DFT results

Within r²SCAN, Ba on Hf's site next to W on Hf's site in monoclinic HfO2 in P21/c (charge 0, atom: Ba with 8 O at 2.37 to 3.26 Å, part of the defect) is found to have a QTAIM atomic charge of Ba in the ground state of 1.58 e.